Calculated properties

## orthorhombic F8MgZn3 (space group Immm, #71)
PBEsol+D3(BJ) results
remark: doubtful: it includes the strain energy of another functional's geometry
ΔE_mix vs. P42/mnm MgF2 and P42/mnm ZnF2: 1.612 meV/atom